ordered W0.5Mo0.5O3 (Pmm2, #25) by DFT-PBEsol -> energy relative to the Pmma ordering with 67% unlike pairs -2.406 meV atom⁻¹